DFT results

We ran PBEsol on Mn₃Al₃SiGe₂ in Fmm2, #42 and found that its G_VRH is 128.8 GPa, its VRH-averaged elastic modulus E is 308.4 GPa, its ω_max(Γ) of the simulation cell is 459.1 cm-1, its mixing enthalpy with respect to I4mm MnAlSi and I4mm MnAlGe is 6.929 meV atom⁻¹, its Poisson's ratio (Hill) is 0.197 and its longitudinal sound speed in the polycrystalline material is 7.420 km/s.

When Zr₂TaSi₂ in P4/mbm, #127 is calculated with PET-OMat-S (machine-learned potential), the G_VRH is 95.63 GPa, the VRH-averaged elastic modulus E is 237.4 GPa, the C11 is 292.6 GPa, the C12 is 93.29 GPa, the C13 is 98.10 GPa and the C33 is 222.5 GPa.

When ordered Cd₀.₄Hg₀.₂Zn₀.₄S in Cm, #8 is calculated with SevenNet-0 (machine-learned potential), the G_VRH is 18.79 GPa, the VRH-averaged elastic modulus E is 50.75 GPa, the Poisson's ratio (Hill) is 0.350, the longitudinal sound speed in the polycrystalline material is 4.043 km/s, the polycrystalline transverse sound velocity is 1.941 km/s and the elastic-constant Debye temperature TD is 225.7 K.

We ran MACE-MPA-0 (machine-learned potential) on Mn₂Fe₁₀CoNi in Amm2, #38 and found that its G_VRH is 52.62 GPa, its VRH-averaged elastic modulus E is 138.7 GPa, its ω_max(Γ) of the simulation cell is 233.4 cm-1, its Poisson's ratio (Hill) is 0.318, its longitudinal sound speed in the polycrystalline material is 4.908 km/s and its polycrystalline transverse sound velocity is 2.536 km/s.